First-principles data

We ran DFT-HSE06 on NaNiCl3 (R-3) and found that its density is 2.885 g/cm³, its mean distance to the nearest neighbour is 2.486 Å, its lattice constant a is 6.352 Å, its lattice constant c is 18.59 Å and its mean distance from the Ni site to its 6 nearest neighbours is 2.430 Å.
When PbSe (P3m1) is calculated with rVV10, the lowest optical phonon at the zone centre (negative if imaginary) is 107.2 cm⁻¹.
We ran HSE06+D3(BJ) on AsPO2F6 (P-1) and found that its theoretical band gap is 7.4 eV.
When CsRbCdZnF6 (F-43m) is calculated with DFT-r2SCAN, the mean electron effective mass is 0.44 m_e.